Simulation summary

bixbyite In2O3 [Ia-3], Ir on In's site, on the In site with 6 O neighbours at a mean 2.18 Å, net spin 1 μB at charge +1 and 0 μB at charge 0 by HISS (remark: this method missed its lab check) → transition level above valence band (+1/0) 2.56 eV, transition level below conduction band (+1/0) 0.98 eV
single interstitial Co atom in a-As₂Se₃, lowest-energy site per supercell, averaged over supercells by r2SCAN (remark: not checked against measurements; a learned potential made the glass; the guest binds to a flaw of the glass in some cells; charge or spin leaves the guest in some cells; inside a band) → transition level above valence band (+3/+2) -0.21 eV